Simulation summary

Task: estimate the r2SCAN+rVV10 result for ZnGa2Te3Se (P1).
Answer: mean Zn Bader volume 16.5 Å3, mean Ga Bader volume 17.1 Å3, mean Te Bader volume 38.7 Å3 and mean Se Bader volume 32.6 Å3

Task: estimate the DFT-r2SCAN result for Ag₃InAl (P2₁/c).
Answer: mean Ag Bader volume 18.9 Å3, mean In Bader volume 19.2 Å3 and mean Al Bader volume 13.8 Å3

Q: What does r2SCAN+rVV10 give for LaSbSe (P4/nmm)?
A: The mean La Bader volume is 21.8 Å3, the mean Sb Bader volume is 30.3 Å3 and the mean Se Bader volume is 31.6 Å3.

Q: What does r2SCAN+U+rVV10 give for K₂BaMnBr₆ (P2₁/c)?
A: The mean K Bader volume is 22.2 Å3, the mean Ba Bader volume is 27.9 Å3, the mean Mn Bader volume is 12.4 Å3 and the mean Br Bader volume is 41.9 Å3.